First-principles data

Q: What does scalar-relativistic PBE0 give for a neutral Li atom interacting with a neutral Xe atom in vacuum (lowest-lying state found, central collision (b = 0), energy in the centre-of-mass frame) (remark: not checked against measurements)?
A: The internuclear separation at closest approach for E = 1000 eV is 0.3426 angstrom and the internuclear separation at closest approach for E = 3000 eV is 0.2079 angstrom.